Task: estimate the r2SCAN+rVV10 result for a surface Hf atom (bonded to 6 O, and to O of the adsorbate; 1.4 Å below the adsorbate-free surface's top heavy atom; one of 2 alike) beside reacted EtCOOH (split into C3H5O2 (on Hf) and H (on O)) on clean (-111) face of HfO2 in the monoclinic phase (coverage 0.76 per nm²) (remark: other products may be lower).
Answer: smallest bond length d(Hf–O) 2.05 Å, distance from Hf to its farthest bonded O neighbor 2.20 Å and hafnium–oxygen bond distance to the adsorbate 2.16 Å